With r2SCAN+D3(BJ), we obtain for orthorhombic Zr$_6$Se$_3$S (Amm2, No. 38) a volume of 20.9 Å³/atom. Calculations on monoclinic Pt$_2$Mg$_2$Sr$_2$Si$_3$Ge (C2, No. 5) with PET-MAD-S 1.6 (machine-learned potential) yield a lowest optical phonon at the zone centre (negative if imaginary) of 73.84 cm⁻¹. Calculations on trigonal Sr$_3$SSe$_2$ (P$\bar{3}$m1, No. 164) with PBE0 yield a computed band gap of 3.74 eV. Calculations on MoNi (Pmma) with HSE06 yield a computed band gap of 0.00 eV. With PBEsol, we obtain for orthorhombic tin lead silicide Sn$_3$PbSi$_2$ (Imm2, No. 44) (+3.6% isotropic strain within the (100) plane) a volume of 31.6 Å³/atom. With r2SCAN, we obtain for orthorhombic TaGeSi (F222, No. 22) a volume of 15.4 Å³/atom. Calculations on orthorhombic Ca-Pd-Ag compound Ca$_2$Pd$_2$Ag (Immm, No. 71) with r2SCAN+rVV10 yield a density of states within about 0.2 eV of the Fermi level of 0.305 states/eV per atom. Calculations on trigonal potassium indium tungstate (P$\bar{3}$m1, No. 164) (at the lattice parameters of RbInW$_2$O$_8$) with evGW0@r2SCAN yield a computed band gap of 7.01 eV. Calculations on tetragonal Co$_2$ZrBSi (I4mm, No. 107) with r2SCAN+rVV10 yield an energy of formation of -0.68 eV/atom. With r2SCAN, we obtain for magnetite (Fe3O4) (Fd-3m) (-1.5% uniaxial strain along [001]) a lowest optical phonon at the zone centre (negative if imaginary) of 131.9 cm⁻¹. With HSE06, we obtain for DyFe2O6 (P-31m) a density of states within about 0.2 eV of the Fermi level of 0.175 states/eV per atom and a largest spin moment on one atom of 4.918 μB. Calculations on HfZrBr8 (P2) with r2SCAN+D3(BJ)-ATM yield a computed smallest direct gap of 3.205 eV.